Calculated properties

| formula | space group | case | method | remark | result |
|---|---|---|---|---|---|
| Co3Pt | P4/mmm | - | r²SCAN + SOC | - | orbital moments (spins along c, Pt) 0.066 μB; orbital moments (spins along a, Pt) 0.096 μB |
| LaYGaSn | Amm2 | - | r²SCAN | - | Neel temperature 83 K |
| LaY3Cr4O12 | Pm | - | r²SCAN | - | Neel temperature 106 K; mean field temperature 157 K; magnon bandwidth 29 meV; slowest magnon speed 7.8 km/s |
| LaAuZn | P6_3/mmc | 197Au Mössbauer spectrum | r²SCAN | - | quadrupole splitting (Au) 4.27 mm/s; field gradient Vzz (Au) 40.3 ×10²¹ V/m²; field gradient's asymmetry (Au) 0.00 |
| SrAg2SiSe4 | I222 | - | r²SCAN+rVV10 | - | rms displacement along one axis at 298 K (Ag) 0.170 Å; rms displacement along one axis at 298 K (Sr) 0.135 Å; rms displacement along one axis at 298 K (Si) 0.102 Å; rms displacement along one axis at 298 K (Se) 0.118 Å |
| RbYS2 | R-3m | gadolinium atom occupying an yttrium lattice site, in the growth that favours it most | r²SCAN+rVV10 with HSE06 band edges | - | formation energy with Fermi level in mid gap 0.05 eV |
| KAuZrTe3 | P2_1/m | - | r²SCAN+rVV10 | - | quadrupole coupling size (Au) 72.7 MHz; highest NQR line (Au) 37.9 MHz |
| Zr3Ir2CuZnAl2 | Amm2 | - | r²SCAN | - | field gradient Vzz (Ir) 42.4 ×10²¹ V/m²; field gradient's asymmetry (Ir) 0.07; quadrupole coupling size (Ir) 837 MHz; highest NQR line (Ir) 419 MHz |
| BaTa2O6 | P-31m | tungsten atom occupying a tantalum lattice site | r²SCAN with HSE06 band edges | - | transition level above valence band (-2/-3) 5.90 eV; transition level below conduction band (-2/-3) 0.04 eV |
| Ba4Ga2O7 | P21/c | interstitial Ba, in the growth that favours it most | r²SCAN with HSE06 band edges | further charges may be stable | formation energy with Fermi level in mid gap 1.41 eV |
| Sc4NiIrCu2 | R-3m | 193Ir Mössbauer spectrum | r²SCAN | - | quadrupole splitting (Ir) -0.31 mm/s; field gradient Vzz (Ir) -2.01 ×10²¹ V/m²; field gradient's asymmetry (Ir) 0.00 |
| V3Rh2Ir | Ima2 | 193Ir Mössbauer spectrum | r²SCAN | - | quadrupole splitting (Ir) 0.63 mm/s; field gradient Vzz (Ir) 4.05 ×10²¹ V/m²; field gradient's asymmetry (Ir) 0.17 |
| MnRh4ZnGa2 | P4/mmm | - | r²SCAN + SOC | - | magnetic anisotropy constant 0.053 MJ/m³; magnetic anisotropy energy 0.036 meV per magnetic atom |
| Bi4Te3Se3 | Cm | electrons | r²SCAN + SOC | The undoped crystal's own electrons and holes change the coefficient by 10 μV/K or more up to 10¹⁸ per cm³ at 300 K, up to 10¹⁹ at 600 K and up to 10²⁰ at 900 K, and the second set's often at heavier doping and lower temperature too. Those values hang on the gap, and on giving electrons and holes the same relaxation time. r2SCAN usually makes a gap too narrow. HSE06 gives these bands a gap of 0.21 eV | highest power factor over relaxation time (900 K) 19 ×10¹⁰ W/(m K² s) |
| Ba2Pt3SbO12 | R-3m | - | r²SCAN | - | Curie temperature 132 K; spin wave stiffness 175 meV Å²; exchange stiffness 0.83 pJ/m |
| NdOs2B2 | Fddd | 189Os Mössbauer spectrum | r²SCAN | - | quadrupole coupling (Os) 24.26 mm/s; field gradient Vzz (Os) 34.1 ×10²¹ V/m²; field gradient's asymmetry (Os) 0.53 |
| Sc6FeIr5 | Immm | - | r²SCAN | - | energy of formation -0.94 eV/atom |
| CaSnO3 | R-3 | interstitial O, in the growth that favours it most | r²SCAN with HSE06 band edges | further charges may be stable | formation energy with Fermi level at valence band top (charge +3) 0.41 eV; formation energy with Fermi level at valence band top (charge +2) 0.87 eV |
| interface of Si0.25Ge0.75 with Si0.90625Sn0.09375, coherently strained to (001)-oriented Si0.25Ge0.75 | - | - | HSE06 + SOC | the electron barrier from the first layer into the second missed its lab check | hole barrier from the first layer into the second 0.335 eV; calculated second layer's gap 0.804 eV |
| rhombohedral BiAlO3 | R3c | - | r²SCAN | - | thermal expansion at 300 K (a) 7.5 ppm/K; thermal expansion at 300 K (b) 7.5 ppm/K; thermal expansion at 300 K (c) 7.8 ppm/K |
| Wadsley–Roth Nb9VO25 | - | holes | r²SCAN + SOC | The holes are so heavy that they may hop rather than move in bands, which the calculation assumes | highest power factor over relaxation time (300 K) 5.4 ×10¹⁰ W/(m K² s); highest power factor over relaxation time (600 K) 8.4 ×10¹⁰ W/(m K² s) |
| ScCoNiZn | F-43m | - | r²SCAN | - | mean spins by Hirshfeld partitioning (Co) 1.18 μB |
| Hf2Mn | C2/m | - | r²SCAN | With all its spins parallel, the crystal lies 21 meV per spin above this order in r2SCAN, which is far less than in the model. So its spins don't follow the model, and none of these values can be relied on | Neel temperature 531 K; mean field temperature 734 K; Curie Weiss temperature 254 K; magnon bandwidth 195 meV; fastest magnon speed 30 km/s; slowest magnon speed 23 km/s |
| tetragonal zircon BiVO4 | I41/amd | Pb on Bi's site, in the growth that favours it most | r²SCAN with HSE06 band edges | - | formation energy with Fermi level in mid gap 0.46 eV |
| YCuAu | P-6m2 | 197Au Mössbauer spectrum | r²SCAN | - | quadrupole splitting (Au) 3.46 mm/s; field gradient Vzz (Au) 32.6 ×10²¹ V/m²; field gradient's asymmetry (Au) 0.00 |
| Ag2HgSnSe2S2 | Fmm2 | - | HSE06 + SOC | - | undoped Seebeck coefficient (300 K) -640 μV/K; undoped Seebeck coefficient (600 K) -345 μV/K; undoped Seebeck coefficient (900 K) -232 μV/K |
| delafossite LaCuO2 | - | - | GW (G0W0 from r²SCAN) | - | calculated least direct gap 4.24 eV; calculated band gap with spin-orbit coupling 4.14 eV; calculated least direct gap with spin-orbit coupling 4.21 eV |
| alpha-Al2O3 | - | manganese atom occupying an aluminum lattice site, in the growth that favours it most | r²SCAN with HSE06 band edges | further charges may be stable | formation energy with Fermi level at valence band top (charge 0) 0.70 eV |
| VPd2Pt4 | C2/m | - | r²SCAN + SOC | - | orbital moments (spins along [0.53 0 1], V) 0.048 μB; orbital moments (spins along [0.53 0 1], Pd) 0.006 μB; orbital moments (spins along b, Pd) -0.002 μB |
| CaMnNiP2 | I-4m2 | - | r²SCAN + SOC | - | orbital moments (spins along c, Mn) 0.004 μB; orbital moments (spins along c, P) -0.002 μB; orbital moments (spins along a, Mn) 0.016 μB; orbital moments (spins along a, P) -0.001 μB |
| Sr2NiSbN | P4/mmm | - | r²SCAN | - | daylight through a 10 nm film 49 % |
| Hf2N | Pnnm | - | r²SCAN | - | lowest plasmon 17.37 eV; width of hyperbolic range 0.00 eV |